With RPBE, we obtain for the bcc Mo(001) / 4 atomic planes of rock-salt TiN(001) / bcc Mo(001) junction (listed from the bottom up, strained by up to 2.6%, close-packed rows parallel) (remark: the same calculation in r2SCAN missed its lab check; an idealized interface) a work of adhesion per unit area of the upper Mo to the TiN of 4.04 J/m^2.